First-principles data

At the r²SCAN+rVV10 level, amorphous B47N41H12 at 2.816 g/cm³ (remark: a learned potential made the glass; the glass is under strong stress) shows an average B Born effective charge Z* of 1.83 e, an average H Born effective charge Z* of -0.07 e and an average N Born effective charge Z* of -2.10 e.

At the r²SCAN+rVV10 level, amorphous Si13Se87 (remark: a learned potential made the glass) shows an average Se Born effective charge Z* of -0.34 e and an average Si Born effective charge Z* of 2.27 e.

At the r²SCAN+rVV10 level, amorphous Si77Zr18B5 oxynitride with 26% N (remark: a learned potential made the glass) shows an average B Born effective charge Z* of 2.01 e, an average N Born effective charge Z* of -2.23 e, an average O Born effective charge Z* of -1.89 e, an average Si Born effective charge Z* of 3.34 e and an average Zr Born effective charge Z* of 4.41 e.

At the r²SCAN+rVV10 level, amorphous silicon lanthanum zirconium oxynitride (Si0.55La0.26Zr0.19O1.034N0.557) (remark: a learned potential made the glass) shows an average La Born effective charge Z* of 4.13 e, an average N Born effective charge Z* of -2.55 e, an average O Born effective charge Z* of -2.23 e, an average Si Born effective charge Z* of 3.26 e and an average Zr Born effective charge Z* of 4.53 e.

According to r²SCAN+rVV10, amorphous tin indium oxide (In/(Sn+In) = 0.41) (remark: a learned potential made the glass) has an average In Born effective charge Z* of 3.36 e, an average O Born effective charge Z* of -2.10 e and an average Sn Born effective charge Z* of 4.05 e.

At the r²SCAN+rVV10 level, amorphous zirconium-silicon-oxygen (16.7 at.% Zr, 16.7 at.% Si and 66.7 at.% O) (remark: a learned potential made the glass) shows an average O Born effective charge Z* of -2.08 e, an average Si Born effective charge Z* of 3.53 e and an average Zr Born effective charge Z* of 4.78 e.

At the r²SCAN+rVV10 level, a-Hf0.38Zr0.24Ta0.21Nb0.17Ox (remark: a learned potential made the glass) shows an average Hf Born effective charge Z* of 5.24 e, an average Nb Born effective charge Z* of 5.79 e, an average O Born effective charge Z* of -2.53 e, an average Ta Born effective charge Z* of 6.13 e and an average Zr Born effective charge Z* of 5.30 e.

At the r²SCAN+rVV10 level, amorphous Sb36Ge14Te50 (remark: a learned potential made the glass) shows an average Ge Born effective charge Z* of 2.04 e, an average Sb Born effective charge Z* of 2.50 e and an average Te Born effective charge Z* of -2.33 e.